Calculated properties

Formula & System & Method & Remark & Result \\
\hline
Ge–Si bond cleavage in Ge(OH)F2-SiH3 (a cluster model of SiGe) by F⁻ in aqueous solution & associative attack at 1 molar etchant, with 3 more water molecules included explicitly & r²SCAN-D4/SMD//B3LYP-D4 & this method missed its lab check & Gibbs energy of the reactant complex relative to the separated reactants (25 °C) 11.9 kJ/mol; Gibbs energy of the intermediate relative to the separated reactants (adduct, 25 °C) -9.1 kJ/mol; Gibbs energy of the second transition state relative to the separated reactants (Ge-O forms, Ge-Si breaks and H transfer, 25 °C) 132.0 kJ/mol; Gibbs energy of the product complex relative to the separated reactants (25 °C) -32.2 kJ/mol \\
H/Ge(001)-(2×1) & reaction GeH3SiH3(g) + H* → GeH3* + SiH4(g) (exchange with a surface group; the two bonds swap partners) at a surface Sn atom next to Ge, 2.56 nm² surface cell & ωB97M-V//r²SCAN+rVV10 with a CCSD(T) cluster correction & not checked against measurements & activation barrier (from the adsorbed state) 2.09 eV; transition-state energy (relative to the separated reactants) 1.63 eV; overall barrier (largest rise from any state to a later one, desorption included) 2.09 eV \\
m-ZrO2 & substitutional Ta impurity at the Zr site complexed with a substitutional Y impurity at the Zr site (TaZr–YZr), charge 0, atom: Y with 7 O at 2.16 to 2.33 Å, part of the defect & PBEsol ΔSCF on r²SCAN geometries & such values missed their lab check, which had only other elements & core-level Y 3d binding-energy shift (relative to Y on Zr's site at charge -1) 0.24 eV \\
reaction Ru(dmbd)(CO)3* → Ru(CH3C(CH2)C(CH2)CH2)(CO)3* + H* on Al-terminated RuAl(100) precovered with 16.1 H per nm² & 1.61 nm² cell, dmbd: 2,3-dimethylbutadiene & rev-vdW-DF2 & this method missed its lab check on clean surfaces' barriers & activation barrier from the adsorbed reactant 0.81 eV; energy of the transition state relative to the gas-phase reactant -1.57 eV; energy of the transition state less that on the clean surface, both relative to the gas -1.06 eV \\